DFT-PBEsol predicts that the VMo<sub>4</sub>Si<sub>3</sub>(101) surface [I4/mcm] (4.3 Å film) has a near-Fermi-level density of states (DOS, window half-width ≈ 0.2 eV) of 0.678 states/eV per atom.

DFT (r2SCAN) gives a neutral aluminum antisite on the nickel site (AlNi) in LaNi<sub>2</sub>Al<sub>3</sub> [P6/mmm] (54-atom cell) a near-Fermi-level density of states (DOS, window half-width ≈ 0.4 eV) of 0.571 states/eV per atom.

r2SCAN+SOC gives the TiNb<sub>2</sub>Ga<sub>2</sub>(101) surface [P4/mbm] (12.4 Å film) a near-Fermi-level density of states (DOS, window half-width ≈ 0.2 eV) of 0.714 states/eV per atom.

DFT (r2SCAN) predicts that YSc2InC [P4/mmm] has a near-Fermi-level density of states (DOS, window half-width ≈ 0.4 eV) of 0.242 states/eV per atom, a Hill shear modulus of 80.19 GPa, a Hill-averaged Young's modulus of 188.0 GPa, a second-order elastic constant C<sub>11</sub> of 203.1 GPa, a second-order elastic constant C<sub>12</sub> of 53.88 GPa and a second-order elastic constant C<sub>13</sub> of 33.27 GPa.

DFT (r2SCAN) predicts that molybdenum substituting for manganese (MoMn) in Mn<sub>2</sub>Ga<sub>5</sub> [P4/mbm] (1 in 12) has a near-Fermi-level density of states (DOS, window half-width ≈ 0.4 eV) of 0.354 states/eV per atom, a spin polarization near E<sub>F</sub> of 8.22 %, a net spin magnetic moment per cell of 29.21 μ_B and a maximum site-projected spin moment of 3.085 μ_B.

DFT (r2SCAN) predicts that Ni<sub>3</sub>CuAl<sub>4</sub> [Pmmm] has a lattice parameter a of 2.891 Å, a cell parameter along the b axis of 4.074 Å and a cell length c of 8.149 Å.

DFT (r2SCAN) predicts that the Sc<sub>6</sub>GeS<sub>5</sub>(010) surface [C2/m] (16.5 Å film) has a specific surface energy of 1.11 J/m2.

LAK gives InBiSe2 [R3m] a computed E<sub>g</sub>^dir of 0.777 eV.

OFR2 predicts that Bi<sub>3</sub>Sb<sub>5</sub>P<sub>6</sub>Se<sub>2</sub> [Cm] (remark: doubtful: it includes the strain energy of another functional's geometry) has a mixing energy relative to Bi<sub>4</sub>P<sub>3</sub>Se and Sb<sub>4</sub>P<sub>3</sub>Se in the Pm structure of -4.115 meV atom⁻¹.

rev-vdW-DF2 predicts that a sheet of PbFI [P4/nmm] (1 layer) has a computed E<sub>g</sub>^dir of 2.700 eV.

DFT-PBEsol predicts that Zn<sub>12</sub>SiGe<sub>5</sub>O<sub>24</sub> [P1] has a bulk elastic modulus of 118 GPa.

r2SCAN-L gives a neutral strontium antisite on the calcium site (SrCa) in Sr<sub>2</sub>CaNbO<sub>6</sub> [P2<sub>1</sub>/c] (40-atom cell, from the pure elements) (remark: doubtful: it includes the strain energy of another functional's geometry) a defect formation enthalpy ΔH<sub>f</sub> of 0.86 eV.

DFT (r2SCAN) predicts that neutral interstitial oxygen (O<sub>i</sub>) in Hf<sub>4</sub>C<sub>3</sub>S [R-3m] (32-atom cell, from the pure elements) (remark: doubtful) has a defect formation enthalpy ΔH<sub>f</sub> of -0.67 eV.

DFT (r2SCAN) predicts that Zr<sub>3</sub>PdZn<sub>8</sub> [Cm] has a near-Fermi-level density of states (DOS, window half-width ≈ 0.4 eV) of 0.562 states/eV per atom.

AM05 predicts that a sheet of TiCrCl<sub>6</sub> has a workfunction of 5.01 eV.

DFT (r2SCAN) gives the Au<sub>3</sub>AgCu<sub>2</sub>(101) surface [P4/mmm] (10.9 Å film) an average nearest-neighbor distance of 2.635 Å, a height difference between the highest and lowest nuclei in the film of 9.867 Å and a shortest nearest-neighbor distance of 2.444 Å.

DFT-PBEsol predicts that a (100) film of Ti2NbC (about 10 Å thick (on the ordered crystal's own axes), with Cr for the outermost Ti) has an average nearest-neighbor distance of 2.201 Å, a thickness between the outermost atoms of 7.681 Å and a substituent–host NN distance in the slab of 1.964 Å.

hybrid DFT (HSE06) gives silicon substituting for antimony (SiSb) in Sr<sub>2</sub>CdAsSb [Cmc2<sub>1</sub>] (1 in 6) a computed widest band gap in the vicinity of the Fermi level of 0.659 eV and a computed occupied-unoccupied gap of 0.000 eV.

DFT (r2SCAN) gives Mo<sub>4</sub>Pd<sub>3</sub>Pt<sub>5</sub> [C2] a formation enthalpy of -0.30 eV atom⁻¹.

HSE06+D3(BJ) gives a neutral Se-on-S antisite (site 5 of 5) in Hf2Ta2S5Se3 [P3m1] (36-atom cell) a near-Fermi-level density of states (DOS, window half-width ≈ 0.4 eV) of 0.280 states/eV per atom.

DFT-PBEsol predicts that Rh<sub>3</sub>CuGa<sub>4</sub> [I4/mmm] (remark: without LO-TO splitting) has a maximum zone-center phonon frequency (no LO-TO splitting) of 256 cm^-1.

HSE12s predicts that Nb<sub>3</sub>VSe<sub>8</sub> [Imm2] has a computed energy gap of 0.00 eV.

DFT-PBEsol predicts that HfIr8 [I4/mmm] has a computed energy gap of 0.00 eV.

mBEEF gives the (0001) surface of Mg3Zr4 [P63/m] (12.4 Å film) a near-Fermi-level density of states (DOS, window half-width ≈ 0.2 eV) of 1.024 states/eV per atom.